Calculated properties

- amorphous oxide of In and Zn in the atomic ratio 1:5, Zn atom (bonded to 4 O; 3.10 Å from the defect) at interstitial H (charge -1; as a hydroxyl; nearest metals Zn at 2.5 Å, Zn at 2.5 Å, Zn at 2.5 Å, Zn at 2.6 Å and Zn at 3.1 Å): HSE06 on r2SCAN geometries (remark: such values missed their lab check; a learned potential made the glass; it may ionize in a larger cell; metals trap two of the electrons, and in HSE06 such forms are almost never as stable as charge +1) quadrupole coupling C_Q of ⁶⁷Zn 15.3 MHz
- Ge, S–vacancy pair (Va_Ge–S_Ge), μ_tot(q = -1) = 1 μB, μ_tot(q = -2) = 0 μB: DD-r2SCAN (remark: less sure for a partly filled level; depends on the cell's size) mass-weighted displacement ΔQ between the charge states (-1/-2) 1.58 amu^½ Å, largest displacement of an atom between the charge states (-1/-2) 0.06 Å
- a single Au adatom on Ni(111) under 1.5% of biaxial tension: r2SCAN+rVV10 (remark: this method missed its lab check on metal adatoms) adsorption energy from the free atom (negative if bound) -3.629 eV
- cubic Al3Lu [Pm-3m, cubic], vacancy–O defect pair (Va_Lu–O_i): DFT (PBEsol) (remark: not checked against measurements) formation energy relative to that of O's most stable site (extreme Al-rich limit, where a native defect costs no energy) 0.00 eV, formation energy relative to that of O's most stable site (extreme Lu-rich limit, where a native defect costs no energy) 2.68 eV, formation energy relative to that of O's most stable site (chemical potentials midway between their two extremes) 1.29 eV
- CdTe, P substituting for Te, q = -1, point group Td: PBEsol at r2SCAN's lattice mean distance from P to 4 Cd neighbours (for the defect's P, 64-site cell, one k-point) 2.517 Å
- cubic Mo3Si [Pm-3n, cubic], In substituting for Si, element-rich limits at μi = μi(pure element) or where a vacancy formation energy reaches zero, other compounds neglected: PBEsol on r2SCAN geometries (remark: not checked against measurements) solution energy (Mo-rich, In from bulk In) 0.77 eV, solution energy (Si-rich, In from bulk In) 2.25 eV
- gas-phase reaction RuClF4 + HCl → RuCl2F3 + HF: ωB97X-D3(BJ) reaction entropy at 298 K and 1 bar 9.7 J/(mol K), zero-point contribution to the reaction enthalpy 3.8 kJ/mol
- amorphous Ga-Zn oxide (Ga:Zn = 1:2), O atom (bonded to 1 Ga and 2 Zn; to 1 Ga and 3 Zn without the defect; 2.91 Å from the defect) at an O vacancy (charge +2; the missing O was bonded to 1 Ga and 3 Zn; nearest metals Zn at 2.1 Å, Zn at 2.3 Å, Zn at 2.5 Å, Ga at 3.1 Å and Zn at 3.3 Å): LAK on r2SCAN geometries (remark: such values missed their lab check; a learned potential made the glass; includes a lasting rearrangement of the glass) quadrupole coupling C_Q of ¹⁷O 4.00 MHz
- 4H-SiC, Pd substituting for Si, 4H polytype, charge 0, spin 1, on the hexagonal site of Si, about Cs symmetry, nucleus: Si with 4 C at 1.85 to 1.90 Å, 3.11 Å from the atom with the most spin, mean of 2 alike: PBEsol on HSE06 geometries (remark: the ground state is unsure) net spin on the atom (in its Voronoi cell) 0.019 electrons
- OH-terminated m-HfO2(-111) (terminal OH: 2.3 nm⁻², bridging OH: 2.3 nm⁻²), N atom (in C12H30N4W; bonded to 2 C and W, and to Hf of the surface; N-C 1.47 Å, N-W 2.14 Å, N-surface Hf 2.43 Å) of reacted W(NtBu)2(NMe2)2 (turned into C12H31N4OW (with OH from the slab, on Hf and O)), coverage 0.57 × 10¹⁴ cm⁻²: PBEsol ΔSCF on r2SCAN+rVV10 geometries (remark: not checked against measurements; other products may be lower) core-level N 1s binding-energy shift (relative to N bonded to 2 C and W in gaseous W(NtBu)2(NMe2)2) 0.03 eV
- amorphous oxide of Ga and Zn in the atomic ratio 1:1, O atom (neighbours Ga at 1.85 Å (which has 4 O), Ga at 1.94 Å (4 O), Ga at 2.00 Å (5 O), Zn at 2.13 Å (4 O); 3.28 Å from the defect) at an O vacancy (charge +2; the missing O was bonded to 2 Ga and 1 Zn; nearest metals Ga at 2.7 Å, Ga at 3.2 Å, Ga at 3.3 Å, Zn at 3.4 Å and Ga at 3.5 Å), broadening = 1 eV, energy calibrated to expt. ZnO peak: r2SCAN with a full core hole (remark: such values missed their lab check; a learned potential made the glass; includes a lasting rearrangement of the glass) onset of the O K-edge absorption (where the cross-section reaches 0.25 Mb) 533.29 eV, centroid of the O K-edge absorption (over 528 to 548 eV) 538.93 eV, peak energy of the O K-edge absorption (1st of 3 peaks) 535.0 eV, peak energy of the O K-edge absorption (2nd of 3 peaks) 537.5 eV, peak energy of the O K-edge absorption (3rd of 3 peaks) 539.7 eV
- in-plane diffusion of O in the Σ3 (111)/[1-10] symmetric tilt GB of BCC Ta: DFT (r2SCAN) (remark: this method missed its lab check) energy of the substitutional O above the most stable state of O there 0.58 eV, energy of the interstitial O above the most stable state of O there 0.00 eV
- aqueous cleavage of the Ge-Si bond of GeH2-Si on an edge of a ten-atom cage cut from silicon and capped with H, as on a (100) face, with Si elsewhere (a cluster model of SiGe) by OH⁻, adduct-free direct pathway, 1 M etchant, 3 added explicit waters: ωB97M-V/C-PCM//B3LYP-D4 (remark: this method missed its lab check; ωB97M-V's barriers for Ge and SiGe are far above those from measured etch rates) Gibbs energy barrier at 25 °C (largest rise from the reactants or any minimum reached first) 111.0 kJ/mol, log10 of the Eyring rate per bond in s⁻¹ (25 °C, 1 mol/L of etchant) -6.7
- interstitial H near the interface of amorphous Al2O3 on amorphous SiO2, 2.6 Å into the amorphous Al2O3 from interface 1, bonded to 1 O at charge +1, bonded to 2 Al at charge -1: hybrid DFT (HSE06) (remark: one site in one model; its depth differs with its charge; this method missed its lab check) transition level above valence band of amorphous Al2O3 (+1/-1) 3.62 eV, transition level below conduction band of amorphous Al2O3 (+1/-1) 1.81 eV, transition level above valence band of amorphous SiO2 (+1/-1) 4.14 eV, transition level below conduction band of amorphous SiO2 (+1/-1) 3.33 eV
- fluorinated monoclinic ZrO2(-111), with 18.0 F per nm², reaction Zr(tfac)3* + F* → Zr vacancy + ZrF(tfac)3(g) (tfac = trifluoroacetylacetonate) at a top Zr atom (originally bonded to 6 F; already out on the surface, 6.4 Å from its lattice site), in a rebuilt form of the surface, 1.33 nm² cell: r2SCAN+rVV10 (remark: not checked against measurements; crowded by its periodic images; includes a rearrangement of the surface; the surface has many rebuilt forms, and lower ones may exist; the surface is metastable, as it has a lower form) desorption energy of the etch product 3.51 eV
- w-ZnO:Co with Co at 8.33% of cation sites, zero stress, one Zn44Co4O48 special quasirandom structure (SQS): r2SCAN+rVV10 effective coordination number of Zn 4.0, mean bond length of Zn 1.966 Å, effective coordination number of Co 4.0, mean bond length of Co 1.970 Å, effective coordination number of O 4.0, mean bond length of O 1.967 Å
- amorphous 1:2:1 indium-gallium-zinc oxide, O atom (bonded to 1 Ga and 2 Zn; 3.48 Å from the defect) at interstitial H (charge -1; as H on metal; nearest metals Zn at 1.6 Å, Ga at 1.8 Å, Ga at 2.6 Å, Ga at 3.2 Å and In at 3.2 Å): LAK on r2SCAN geometries (remark: such values missed their lab check; a learned potential made the glass; usually not the lowest form at this charge; includes a lasting rearrangement of the glass) quadrupole coupling C_Q of ¹⁷O 4.07 MHz
- AlN, P substituting for Al, μ_tot(q = +2) = 0 μB, μ_tot(q = +1) = 1 μB: DD-r2SCAN (remark: one charge is never the lowest (negative U)) transition level above valence band (+2/+1) 5.25 eV, transition level below conduction band (+2/+1) 1.40 eV
- C [Fd-3m], B on C's site next to S on C's site, charge 0, spin 1/2, about Cs symmetry, nucleus: C with 4 C at 1.53 to 1.56 Å, 2.98 Å from the atom with the most spin, mean of 2 alike: hybrid DFT (HSE06) principal ¹³C hyperfine value (smallest in size) 26.9 MHz, principal ¹³C hyperfine value (middle in size) 26.9 MHz, principal ¹³C hyperfine value (largest in size) 29.3 MHz, core-polarization part of the isotropic ¹³C hyperfine coupling 0.33 MHz
- Si3N4/Al0.25Ga0.75N stack with interfaces on the polar Al0.25Ga0.75N faces, Ga atom (bonded to 3 N at 1.95 to 1.97 Å; 1.7 Å from the defect's centre; 0.6 Å into the Al0.25Ga0.75N from the interface at the metal face (0001) of Al0.25Ga0.75N) at an N vacancy (charge +1; 1.2 Å into the amorphous Si3N4 from the interface at the metal face (0001) of Al0.25Ga0.75N) in a stack: PBEsol ΔSCF on HSE06 geometries (remark: atoms' shifts narrowly missed their lab check; one small model of the interface) core-level Ga 2p binding-energy shift (relative to the mean line inside the Al0.25Ga0.75N without the defect) 0.44 eV, initial-state part of the Ga 2p shift (relative to the mean line inside the Al0.25Ga0.75N without the defect) 0.75 eV, final-state (screening) part of the Ga 2p shift (relative to the mean line inside the Al0.25Ga0.75N without the defect) -0.31 eV
- the gas-phase ligand exchange SnCl2 + GeH4 → SnHCl + GeH3Cl: PBE0-D3(BJ)//ωB97X-D3(BJ) (remark: not checked against measurements; the saddle lies below the separated products) activation enthalpy at 298 K (from separated reactants, singlet path) 82.4 kJ/mol
- (101)-oriented alpha-cristobalite SiO2 with 4.9 Q3 Si-OH surface sites per nm², band of the Hf-O stretch of OH bonded to Hf (mixed with the bend of OH bonded to Hf; the 2nd highest in wavenumber of 3 such; one mode per cell) at the reacting site before the step Hf-O-H* + GaMe3 → Hf-O-GaMe2* + CH4 (earlier: HfCl4 binds at O-H and loses Cl as HCl, then H2O replaces the grafted group's Cl with OH, releasing HCl (three times)), slab model with a cell area of 1.6 nm²: DFT (PBEsol) mean length of the stretching bonds 1.993 Å
- amorphous oxide of Ga and Zn in the atomic ratio 1:5, O atom (neighbours Zn at 1.96 Å (which has 4 O), Zn at 1.97 Å (4 O), Zn at 2.02 Å (4 O), Zn at 2.07 Å (4 O)), no defects, quench #4, broadening = 1 eV, energy calibrated to expt. ZnO peak: LAK with a full core hole on r2SCAN geometries (remark: such values missed their lab check; a learned potential made the glass) onset of the O K-edge absorption (where the cross-section reaches 0.25 Mb) 532.23 eV, centroid of the O K-edge absorption (over 528 to 548 eV) 538.29 eV, peak energy of the O K-edge absorption (1st of 2 peaks) 534.8 eV, peak energy of the O K-edge absorption (2nd of 2 peaks) 542.4 eV
- cleavage of the Si–O bond by aqueous HF2⁻ in the Si(OSiH3)(OH)2-OSiH3 cluster model of SiO2, 2 additional explicit water molecules, 1 M etchant, associative mechanism: ωB97M-V/C-PCM//B3LYP-D4 (remark: this method missed its lab check; in ωB97M-V/SMD it lies below a neighboring minimum, so is no barrier from that side) Gibbs energy of the second transition state relative to the separated reactants (H transfer, 25 °C) 33.0 kJ/mol
- reaction RhCl(CO)* → RhCl* + CO* on Si-terminated MnP-type RhSi(011) (axes b < a < c) precovered with 3.8 Cl per nm², periodic surface cell of 1.58 square nanometres: harmonic transition-state theory on r2SCAN+rVV10//rev-vdW-DF2 (remark: the same calculation in rev-vdW-DF2 missed its lab check on clean surfaces' barriers; the barrier may be too high, as the path starts above the reactants' lowest state; the saddle has no imaginary mode on a rigid slab) log10 of the forward rate constant in s⁻¹ (200 °C) 0.3, log10 of the forward rate constant in s⁻¹ (300 °C) 2.4, log10 of the forward rate constant in s⁻¹ (400 °C) 3.9, log10 of the backward rate constant in s⁻¹ (300 °C, per site at unit coverages) 5.2
- gaseous PI, name: phosphorus monoiodide: binary-encounter-Bethe (BEB) theory on Hartree-Fock orbitals with an ωB97M-V threshold (remark: this method missed its lab check) peak total electron-impact ionization cross section 9.20 Å²
- bare amorphous Al2O3, surface Al atom (bonded to 4 O; 2.2 Å below the adsorbate-free surface's top heavy atom) beside intact adsorbed pyridine, coverage 0.90 per nm²: PBEsol ΔSCF on r2SCAN+rVV10 geometries (remark: one small patch, and a learned potential made the glass; a bond of the surface opens) core-level Al 2p3/2 binding-energy shift (relative to the substrate's own line) 0.36 eV
- zinc blende Si0.5Ge0.5, Nb substituting for Si, an ordered alloy, charge +1, atom: Ge with 3 Si at 2.47 Å and 1 Nb at 2.82 Å, 2.8 Å from the defect: PBEsol ΔSCF on r2SCAN geometries (remark: such values missed their lab check; one k-point can split like atoms by about 0.3 eV) core-level Ge 2p binding-energy shift (relative to the perfect crystal) 0.06 eV
- amorphous In-Ga oxide (In:Ga = 1:2), Ga atom (bonded to 5 O; 3.58 Å from the defect) at interstitial H (charge -1; as H on metal; nearest metals Ga at 1.7 Å, Ga at 1.9 Å, In at 3.3 Å, Ga at 3.4 Å and Ga at 3.4 Å): HSE06 on r2SCAN geometries (remark: such values missed their lab check; a learned potential made the glass; usually not the lowest form at this charge) quadrupole coupling C_Q of ⁷¹Ga 20.3 MHz
- Pd in hcp Ru at the symmetric tilt grain boundary with boundary plane (10-11) and rotation axis [1-210], substitutional at the most open Ru site, one solute per 0.66 nm²: DFT (r2SCAN) (remark: this method missed its lab check) segregation energy from a substitutional site in bulk Ru (negative if bound) -0.14 eV
- hexagonal La2O3 [P-3m1], Y on La's site next to a vacancy of O, charge 0, on the O site with 6 La at 2.73 Å: DFT (r2SCAN) (remark: such values missed their lab check) initial-state O 1s binding-energy shift from the perfect crystal (mean over 2 atoms 4.2 Å from the defect's centre) -0.01 eV, initial-state O 1s binding-energy shift from the perfect crystal (one atom 6.5 Å from the defect's centre) 0.05 eV
- Ni3Si [Pm-3m], Pd on Ni's site: optB86b-vdW on r2SCAN geometries (remark: not checked against measurements) solution energy (against bulk Pd and bulk Ni) 0.42 eV